crystal & space group & method & hole conductivity effective mass (directional harmonic mean) [m0] \\
\hline
CsHTe & P2_1/m & r²SCAN & 0.847 \\